Relaxed structures from a DFT study of the reaction OH* + NH3 → NH2* + H2O (surface group's replacement) on hydroxylated anatase TiO2(001), with 4.7 terminal OH per nm²

They can include metastable forms and reference structures, such as a clean host or a free molecule. Learned potentials proposed many of the starting structures, and made any amorphous part.

A slab (H13NO77Ti36), relaxed in r2SCAN+rVV10 with the first 63 atoms held:
127
Lattice="11.3252 0 0 0 11.3252 0 0 0 27.5" pbc="T T F"
H 8.209 0.358 6
H 1.219 0.565 6.51
H 5.074 3.08 6.616
O 7.602 0.597 6.709
H 11.316 2.146 6.725
O 0.296 0.587 6.818
O 3.492 0.589 6.821
H 3.692 1.567 6.768
H 7.426 2.144 6.76
O 11.254 3.138 6.788
O 4.137 3.077 6.883
O 7.269 3.125 6.881
O 0.017 5.879 7.621
O 3.733 5.895 7.627
O 7.56 5.909 7.598
O 11.28 9.149 7.622
O 3.805 9.166 7.598
O 7.571 9.197 7.658
Ti 11.31 4.165 8.206
Ti 3.755 10.856 8.22
Ti 7.536 10.867 8.233
Ti 3.772 4.221 8.28
Ti 7.527 4.213 8.252
Ti 11.322 10.812 8.269
Ti -0.001 7.499 8.414
Ti 3.772 7.538 8.405
Ti 7.549 7.511 8.417
O 5.666 11.151 8.643
O 1.909 3.917 8.657
O 9.411 4.004 8.693
O 9.453 11.131 8.65
O 5.644 4.198 8.778
O 5.663 7.532 8.775
O 9.434 7.519 8.785
O 1.884 7.566 8.78
O 1.871 10.9 8.752
O 3.765 3.738 10.233
O 7.541 3.722 10.218
O 11.323 3.737 10.187
O 7.551 11.246 10.197
O 11.315 11.25 10.237
O 3.781 11.277 10.204
O 3.774 7.502 10.328
O 7.546 7.479 10.333
O 11.324 7.494 10.337
Ti 1.874 3.714 10.639
Ti 9.431 3.734 10.633
Ti 5.655 11.305 10.639
Ti 9.438 11.298 10.65
Ti 5.659 3.75 10.664
Ti 1.887 7.501 10.727
Ti 5.658 7.518 10.728
Ti 9.437 7.509 10.728
Ti 1.89 11.271 10.658
O 1.876 1.839 11.058
O 5.665 1.846 11.059
O 9.434 1.844 11.06
O 1.883 5.615 11.093
O 5.657 5.631 11.125
O 9.435 5.617 11.103
O 1.894 9.389 11.119
O 5.66 9.404 11.093
O 9.427 9.398 11.096
O 5.634 11.288 12.601
O 9.446 11.295 12.634
O 1.869 3.723 12.673
O 5.658 3.722 12.692
O 9.44 3.723 12.68
O 1.886 7.512 12.671
O 5.671 7.518 12.703
O 9.413 7.509 12.691
O 1.888 11.294 12.657
Ti 1.886 9.414 13.038
Ti 5.653 9.408 13.028
Ti 9.43 9.412 13.025
Ti 5.651 1.829 13.075
Ti 1.887 1.864 13.101
Ti 9.432 1.864 13.091
Ti 1.878 5.615 13.102
Ti 5.678 5.586 13.134
Ti 9.418 5.598 13.136
O 3.769 9.409 13.437
O 7.542 9.446 13.419
O 11.321 9.382 13.424
O 3.76 1.848 13.535
O 7.551 1.821 13.496
O 11.321 1.804 13.543
O 3.778 5.622 13.536
O 11.319 5.605 13.545
O 7.539 5.599 13.584
O 5.667 1.413 14.965
O 1.892 6.037 14.994
O 1.877 9.419 14.994
O 9.431 9.421 14.971
O 5.659 9.475 14.98
O 1.88 1.712 15.097
O 9.419 1.683 15.08
O 5.632 5.773 15.129
O 9.448 5.849 15.079
Ti 7.543 9.434 15.336
Ti 11.317 9.398 15.338
Ti 3.77 9.433 15.357
Ti 0.005 1.425 15.503
Ti 3.79 1.42 15.511
Ti 7.539 1.392 15.46
Ti 0.004 6.088 15.511
Ti 3.773 6.1 15.485
Ti 7.551 6.084 15.608
O 3.813 7.781 16.12
O 7.527 7.785 16.121
O 11.294 7.791 16.148
O 11.297 11.087 16.097
O 3.728 11.062 16.163
O 7.597 11.052 16.15
O 7.203 2.531 16.831
O 4.094 2.516 16.874
O 0.25 5.026 16.911
O 3.405 4.979 16.909
O 11.273 2.485 17.027
H 3.848 3.486 16.955
H 0.11 4.041 17.006
H 6.259 2.613 17.064
H 2.465 4.983 17.162
N 7.642 5.253 17.265
H 7.69 4.25 17.417
H 10.692 2.215 17.746
H 7.729 5.787 18.119
